Within r2SCAN, dolomite-type MgSnB$_2$O$_6$ is found to have a largest principal value of the r2SCAN BTE lattice thermal conductivity tensor at 300 K of 17.71 W/(m·K).
Within r2SCAN+rVV10, SrSe$_3$ (space group Pc) is found to have a shear modulus μ of 14 GPa and a Young modulus of 37 GPa.